First-principles data

tetragonal HfMnPd14 (P4/mmm), neutral manganese-on-palladium antisite (site 2 of 5), 32-atom host supercell by PBEsol → DOS within ~0.4 eV of E_F 1.012 states/eV per atom, spin polarization around the Fermi energy 0.37 %, net spin magnetization integrated over the cell 13.44 μ_B, highest spin moment of any atom 3.968 μ_B